Within PBEsol, AsAuSi (No. 160) is found to have a harmonic mean of the directional hole effective masses of 0.248 m0, a Voigt–Reuss–Hill shear modulus of 31.25 GPa, an E$_{Hill}$ of 81.83 GPa, an elastic constant C$_{11}$ of 102.9 GPa and an elastic constant C$_{12}$ of 23.84 GPa.

Al$_4$C$_2$SSe (No. 82) was studied in TM, where its harmonic mean of the directional hole effective masses equals 0.461 m0.

Within PBEsol, Sr2HfZrO6 (Cm) (remark: doubtful) is found to have a harmonic mean of the directional hole effective masses of 2.861 m0.

Within r2SCAN+D3(BJ), Lu2In2Se5S (Cm) is found to have a harmonic mean of the directional hole effective masses of 0.436 m0, a Voigt–Reuss–Hill shear modulus of 17.74 GPa, an E$_{Hill}$ of 45.72 GPa and an isotropic Poisson ratio (VRH) of 0.288.

Cl$_3$In$_2$Na (No. 71) was studied in r²SCAN, where its harmonic mean of the directional hole effective masses equals 0.634 m0.

Within r²SCAN, Ba$_2$O$_6$PdZr (No. 225) (remark: doubtful) is found to have a harmonic mean of the directional hole effective masses of 2.603 m0.

Cd2Ge2PAs3 (C2) was studied in r²SCAN, where its harmonic mean of the directional hole effective masses equals 0.073 m0, its Voigt–Reuss–Hill shear modulus equals 32.85 GPa, its E$_{Hill}$ equals 84.20 GPa, its isotropic Poisson ratio (VRH) equals 0.282 and its aggregate compressional wave velocity V$_P$ equals 4.516 km/s.

RbScTe2 (R-3m) was studied in HLE17, where its harmonic mean of the directional hole effective masses equals 0.393 m0.